DFT results

Within DFT-r2SCAN, Pt4Ni5Fe4 in I4/m is found to have a states at Fermi level with spin-orbit coupling of 0.51 per eV per atom and a cohesive energy with spin-orbit coupling of 4.95 eV/atom.
Fe4Zr3Ge2 in P-62m was studied in DFT-r2SCAN, where its largest spin moment within a sphere equals 2.73 μB.
Mo2RuSe4 in P-1 was studied in DFT-r2SCAN, where its mean Bader basin volume (Ru) equals 14.5 Å³, its mean Bader basin volume (Mo) equals 13.5 Å³ and its mean Bader basin volume (Se) equals 27.7 Å³.
Within r2SCAN+rVV10, stannic bromide in P21/c is found to have an energy above hull of 0.0 meV/atom, a cohesive energy of 2.62 eV/atom, a density of 4.11 g/cm³ and a formation energy with spin-orbit coupling of -0.741 eV/atom. In the lab, it shows a cohesive energy of 2.28 eV per atom (heats of formation), a density of 3.7 g/cm³ (298 K) and a formation enthalpy of -94.8 kcal/mol (298 K).
Within DFT-r2SCAN, Pt2Ni6LaCaB2 in P6/mmm is found to have an electrons per atom (filled shells, Pt 5d) of 9.2, a band centre from the Fermi level (filled shells, Pt 5d) of -2.94 eV, an electrons per atom (filled shells, B 2p) of 2.7 and a band centre from the Fermi level (filled shells, B 2p) of -4.30 eV.
Within DFT-r2SCAN, Ca4Mg3Zn2 in C2/m is found to have a mean Bader basin volume (Ca) of 19.7 Å³, a mean Bader basin volume (Mg) of 28.2 Å³ and a mean Bader basin volume (Zn) of 46.8 Å³.
Ir5TaSc2B2 in P4/mbm was studied in DFT-r2SCAN, where its resistivity times mean free path along worst axis equals 154 ×10⁻¹⁶ Ω m².
Within r2SCAN+rVV10, Rh2AgTe4 in Fd-3m is found to have a states at the Fermi level of 0.41 per eV per atom.